{"compound": "Rb2KVCl5", "space_group": "P4/mmm, tetragonal", "system": "temperature: 300", "method": "PET-OMat, anharmonic (SCPH) (on a structure that the potential relaxed and DFT didn't)", "lowest static phonon frequency in the supercell at 300 K (SCPH, machine-learned potential) [cm⁻¹]": 18, "static ω of the softest cell-doubling phonon (T = 300 K, SCPH, ML potential) [cm⁻¹]": 18, "static frequency of the lowest Γ-point optical phonon, if polar, at 300 K from SCPH with a machine-learned potential [cm⁻¹]": 39, "SCPH anharmonicity score at 300 K computed with a machine-learned interatomic potential": 0.40, "vibrational free energy at 300 K from SCPH with a machine-learned potential [meV per atom]": -58.3, "SCPH stabilisation temperature with a machine-learned force field [K]": 0.0}
{"compound": "CsRbSn2I6", "space_group": "Fm-3m, cubic", "system": "temperature: 300", "method": "PET-OMAD, anharmonic (SCPH), on a structure that the potential relaxed and DFT didn't", "lowest static phonon frequency in the supercell at 300 K (SCPH, machine-learned potential) [cm⁻¹]": -15, "static ω of the softest cell-doubling phonon (T = 300 K, SCPH, ML potential) [cm⁻¹]": -15, "SCPH anharmonicity score at 300 K computed with a machine-learned interatomic potential": 0.72}